Simulation summary

Within r²SCAN ΔSCF on r²SCAN+rVV10 geometries, a surface Mg atom (bonded to 5 O, and to F of the adsorbate; 0.1 Å above the adsorbate-free surface's top heavy atom; one of 4 alike) beside intact adsorbed WF6 on clean (100)-oriented MgO surface (adsorption density 0.71 nm⁻²) (remark: its lab check passed, but had no case like this; its calibration, in a metal, may not carry over; a bond of the surface opens) is found to have a core-level Mg 2p3/2 binding energy (from the vacuum level of the adsorbate-free surface, calibrated to one measured line) of 53.95 eV.